Calculated properties

BeHgZnTe3(010) (space group Cm), 6.4 Å film / PBE+D3(BJ) / ionization potential 5.16 eV
stishovite (silicon(IV) oxide) (space group P4_2/mnm), (001) surface plane, 4.0 Å film / HSE06@PBE / ionization potential 8.42 eV [experiment: SiO2 (amorphous): ionisation energy = 9.4 eV]